{"formula": "BaAlF5", "sg": "P21/c", "xc": "DFT-r2SCAN", "single-crystal elastic constant C44 [GPa]": 24.3, "single-crystal elastic constant C55 [GPa]": 18.8, "single-crystal elastic constant C66 [GPa]": 25.5, "single-crystal elastic constant C15 [GPa]": -4.6, "single-crystal elastic constant C25 [GPa]": -5.6, "single-crystal elastic constant C35 [GPa]": 2.9}
{"formula": "CaAu6In5", "sg": "C2/m", "xc": "DFT-r2SCAN", "energy width ΔE of the hyperbolic window [eV]": 0.00, "mean imaginary part of the interband dielectric function from 800 to 2500 nm": 63}
{"formula": "Zr2AgZn", "sg": "P4mm", "xc": "DFT-r2SCAN", "bare Drude plasma energy [eV]": 3.84, "lowest volume plasmon energy Ep [eV]": 13.87, "Q_LSP (−ε′/ε″) at 633 nm": 0.04, "fraction of incident sunlight absorbed by an opaque specimen [%]": 39, "daylight transmittance of a 10 nm film [%]": 18, "energy width ΔE of the hyperbolic window [eV]": 0.00}
{"formula": "Ba3GaSe4Cl", "sg": "Pnma", "xc": "r2SCAN+rVV10", "modulus of the chlorine nuclear quadrupole coupling e²Qq/h [MHz]": 4.85, "maximum chlorine nuclear quadrupole resonance (NQR) frequency [MHz]": 2.70}
{"formula": "CmHSe", "sg": "P-6m2", "xc": "DFT-r2SCAN", "Cm spin moment magnitude (with SOC) [Bohr magnetons]": 6.12}
{"formula": "Cu2HfS3", "sg": "P21/m", "xc": "DFT-r2SCAN", "effective hole mass parallel to b [m0]": 0.34, "hole mass mh at 2 degrees from [101] [m0]": 0.93, "hole band mass in a direction inclined at 26° to [100] [m0]": 2.9}
{"formula": "TiMn2Co5", "sg": "I4/mmm", "xc": "DFT-r2SCAN", "interband imaginary permittivity ε″ at 0.5 eV": 53, "interband imaginary permittivity ε″ at 0.75 eV": 33, "interband imaginary permittivity ε″ at 1 eV": 38, "interband imaginary permittivity ε″ at 1.25 eV": 36, "interband imaginary permittivity ε″ at 1.5 eV": 36, "interband imaginary permittivity ε″ at 2 eV": 21}
{"formula": "Ni2RhCu3", "sg": "P21/m", "xc": "DFT-r2SCAN", "volume per atom [Å3/atom]": 11.7}
{"formula": "LiLa4AuO8", "sg": "Cmmm", "xc": "DFT-r2SCAN", "average QTAIM atomic volume of Li [Å³]": 3.6, "average QTAIM atomic volume of La [Å³]": 18.2, "average QTAIM atomic volume of Au [Å³]": 18.0, "average QTAIM atomic volume of O [Å³]": 14.0}
{"formula": "CaSn5", "sg": "Immm", "xc": "DFT-r2SCAN", "Vzz(Ca) [×10²¹ V/m²]": 1.30, "electric field gradient asymmetry η at the calcium nucleus": 0.71, "modulus of the calcium nuclear quadrupole coupling e²Qq/h [MHz]": 1.28, "maximum calcium nuclear quadrupole resonance (NQR) frequency [MHz]": 0.259}
{"formula": "Sn5GeCl12", "sg": "C2/m", "xc": "r2SCAN+rVV10", "Sn 5s electron count per atom (filled states)": 2.0, "normalized first moment of the occupied Sn 5s projected density of states about the VBM [eV]": -4.51, "Sn 5p electron count per atom (filled states)": 1.3, "Ge 4s electron count per atom (filled states)": 2.0, "normalized first moment of the occupied Ge 4s projected density of states about the VBM [eV]": -5.80, "Ge 4p electron count per atom (filled states)": 1.4}
{"formula": "ZnSb", "sg": "P21/c", "xc": "r2SCAN+rVV10", "Vzz(Zn) [×10²¹ V/m²]": 5.54, "electric field gradient asymmetry η at the zinc nucleus": 0.57, "modulus of the zinc nuclear quadrupole coupling e²Qq/h [MHz]": 16.3, "maximum zinc nuclear quadrupole resonance (NQR) frequency [MHz]": 4.64, "Vzz(Sb) [×10²¹ V/m²]": 28.2, "electric field gradient asymmetry η at the antimony nucleus": 0.58}
{"formula": "CsKCo2Br6", "sg": "C2/c", "xc": "r2SCAN+U+rVV10", "E_hull [meV per atom]": 57, "mass per unit volume [g/cc]": 3.66}
{"formula": "VBrCl3", "sg": "P21/m", "xc": "r2SCAN+U+rVV10 shifted to the HSE06 gap", "calculated onset energy in excess of the band gap Eg [eV]": 0.96, "direct absorption onset at α = 10 μm⁻¹ [eV]": 3.57, "linear absorption coefficient (direct transitions, 589 nm) [per μm]": 0.11, "ideal solar conversion efficiency of a 0.5 micron thick PV cell without phonon-assisted absorption [%]": 4.2}
{"formula": "Er3Ga5O12", "sg": "Ia-3d", "xc": "DFT-r2SCAN", "Vzz(O) [×10²¹ V/m²]": 5.68, "electric field gradient asymmetry η at the oxygen nucleus": 0.66, "modulus of the oxygen nuclear quadrupole coupling e²Qq/h [MHz]": 3.51, "maximum oxygen nuclear quadrupole resonance (NQR) frequency [MHz]": 0.984}
{"formula": "La2Pd5Sn2", "sg": "P4/mmm", "xc": "DFT-r2SCAN", "absorption cross section per unit volume of a small sphere in water from 400 to 700 nm [μm²/μm³]": 19, "absorption cross section per unit volume of a small sphere in water from 700 to 1350 nm [μm²/μm³]": 5.7}
{"formula": "CaMg3GeN4", "sg": "Cm", "xc": "DFT-r2SCAN", "E_hull [meV per atom]": 47, "atomization energy per atom [eV per atom]": 4.22, "mass per unit volume [g/cc]": 3.49}
{"formula": "TaV2Au2", "sg": "I4/mmm", "xc": "DFT-r2SCAN", "Fermi-level density of states [per eV per atom]": 0.57}
{"formula": "Tl4ScBr7", "sg": "C2/m", "xc": "r2SCAN+rVV10 shifted to the HSE06 gap", "n(589 nm) at 25° from c": 2.17, "RI at 589 nm (along b)": 2.22, "n (λ = 589 nm, E at 40° to a)": 2.28}
{"formula": "Ag3Cr(NH3)6(CN)6·2H2O", "sg": "P-1", "xc": "r2SCAN+rVV10", "μ_Cr [Bohr magnetons]": 2.53}
{"formula": "Zr8Sn", "sg": "I4/mmm", "xc": "DFT-r2SCAN", "absorption cross section per unit volume of a small sphere in water from 400 to 700 nm [μm²/μm³]": 14, "absorption cross section per unit volume of a small sphere in water from 700 to 1350 nm [μm²/μm³]": 4.3}
{"formula": "AgCr4SnSe8", "sg": "F-43m", "xc": "DFT-r2SCAN", "remark": "metallic, and in good metals electrons carry most of the heat", "K/G": 3.17, "speed of longitudinal sound waves [km/s]": 4.14, "transverse speed of sound [km/s]": 1.95, "average acoustic velocity [km/s]": 2.20, "Debye temperature [K]": 231, "minimum lattice thermal conductivity [W/mK]": 0.56}
{"formula": "CaAgZn2Al2", "sg": "P-3m1", "xc": "DFT-r2SCAN", "interband imaginary permittivity ε″ at 0.5 eV": 42, "interband imaginary permittivity ε″ at 0.75 eV": 28, "interband imaginary permittivity ε″ at 1 eV": 25, "interband imaginary permittivity ε″ at 1.25 eV": 17, "interband imaginary permittivity ε″ at 1.5 eV": 19, "interband imaginary permittivity ε″ at 2 eV": 27}
{"formula": "LiMn2O2(PO4)2", "sg": "P1", "xc": "r2SCAN+U", "average Bader charge of Li [e]": 0.91, "average Bader charge of Mn [e]": 2.12, "average Bader charge of P [e]": 3.89, "average Bader charge of O [e]": -1.29}
{"formula": "RbCdInF6", "sg": "Imma", "xc": "DFT-HSE06", "calculated bandgap [eV]": 5.37}
{"formula": "Cs3Pu3SbSe8", "sg": "R-3m", "xc": "r2SCAN+rVV10", "Sb 5s-band center vs. EF (occupied states) [eV]": -8.03, "Sb 5p electron count per atom (filled states)": 2.3, "Se 4p electron count per atom (filled states)": 4.6, "Se 4p-band center vs. EF (occupied states) [eV]": -2.40}
{"formula": "CsCo2SbBr8", "sg": "R-3", "xc": "r2SCAN+U+rVV10", "E(VB) − E(VB−1) in the spin channel of the valence-band maximum [eV]": 0.05}
{"formula": "CsVHP3O10", "sg": "C2/c", "xc": "r2SCAN+U", "single-crystal elastic constant C46 [GPa]": 3.2}
{"formula": "CoPt", "sg": "C2/m", "xc": "DFT-r2SCAN", "absorption cross section per unit volume of a small sphere in water from 400 to 700 nm [μm²/μm³]": 12, "absorption cross section per unit volume of a small sphere in water from 700 to 1350 nm [μm²/μm³]": 3.3}
{"formula": "La3Mg2Sn", "sg": "Cmmm", "xc": "DFT-r2SCAN", "ΔEf [eV per atom]": -0.39}
{"formula": "MnFeAlB2", "sg": "Amm2", "xc": "DFT-r2SCAN", "bulk modulus K [GPa]": 194}
{"formula": "BaAc2BeS5", "sg": "I4/mcm", "xc": "DFT-r2SCAN", "effective mass of holes in the a–b plane [m0]": 0.83, "effective hole mass along the crystallographic c axis [m0]": 0.98}